DFT results

According to PBEsol, V4C2InSn (P-6m2) has a volume of 13.0 Å³ per atom.
At the SevenNet-0 (machine-learned potential) level, NiP3Rh4Sr2 (P-4m2) (ε_biax = +1% in the (100) plane) shows a volume of 17.1 Å³ per atom.
At the SevenNet-0 (machine-learned potential) level, FeMn2Nb (P4/mmm) shows a volume of 12.6 Å³ per atom.
At the TM level, AsB6NP4 (P3m1) shows a volume of 10.9 Å³ per atom.
At the MACE-MPA-0 (machine-learned potential) level, CuO8P2Zn2 (P-1) (ε_biax = -1.2% in the (100) plane) shows a volume of 11.5 Å³ per atom.
At the SevenNet-0 (machine-learned potential) level, Mg2Pb3S2Se3 (Imm2) (under uniaxial strain of -0.75% in the [100] direction) shows a volume of 25.3 Å³ per atom.
According to PBEsol, AlAuB4 (P6/mmm) (external pressure of 9 GPa) has a volume of 9.0 Å³ per atom.
At the PBEsol level, Mo4Cu3O12 (Im-3) shows a volume of 10.7 Å³ per atom.